First-principles data

Q: What does PET-OMat-S+D3(BJ) (machine-learned potential) give for CsBaSb [P4/nmm]?
A: The bulk modulus B is 15 GPa.

Q: What does PET-MAD-S 1.6 (machine-learned potential) give for tetragonal BN2Na2Rb [I4/mmm, #139]?
A: The bulk modulus B is 45 GPa.

Task: estimate the DFT (LDA) result for cubic AsCu3Se4 [P-43m, #215].
Answer: bulk modulus B 78 GPa

Q: What does DFT-HSE06 give for BaSrNb2O6 [Fm-3m]?
A: The bulk modulus B is 193 GPa.

Task: estimate the DFT-PBEsol result for zinc-blende AlAs [F-43m] (at 3 GPa).
Answer: bulk modulus B 85 GPa
In experiments on AlAs (F-43m) at ambient pressure, the bulk modulus is 75.3 GPa.

Task: estimate the EAM (force field) result for Ti3Mo4 [R-3m].
Answer: bulk modulus B 178 GPa

Task: estimate the DFT-PBEsol result for MoIr [P4/mmm].
Answer: bulk modulus B 343 GPa

Task: estimate the DFT-HSE06 result for rhombohedral B2O6PbSi [R-3, #148].
Answer: bulk modulus B 144 GPa

Q: What does DFT (LDA) give for VCo3Te4 [P-43m]?
A: The bulk modulus B is 58 GPa.

Q: What does DFT-PBEsol give for orthorhombic Hf6MoPd3W2 [Cmmm, #65] (remark: doubtful: it relaxed to a cell whose proportions differ from the given one's by over 8%)?
A: The bulk modulus B is 173 GPa.

Q: What does MACE-MPA-0 (machine-learned potential) give for NaAlSn2O6 [R3]?
A: The bulk modulus B is 145 GPa.

Task: estimate the DFT-PBEsol result for tetragonal Mo3Nb4W [P4/mmm, #123].
Answer: bulk modulus B 237 GPa

Q: What does DFT-r2SCAN give for monoclinic In2N6Sc3Y [P2/m, #10]?
A: The bulk modulus B is 192 GPa.

Task: estimate the DFT-PBEsol result for cubic Hf3Zn [Pm-3m, #221].
Answer: bulk modulus B 113 GPa

Task: estimate the SevenNet-0 (machine-learned potential) result for Sr2ZrSnO6 [Pm].
Answer: bulk modulus B 59 GPa

Task: estimate the DFT-PBEsol result for Ca2CrSbO6 [C2/m].
Answer: bulk modulus B 171 GPa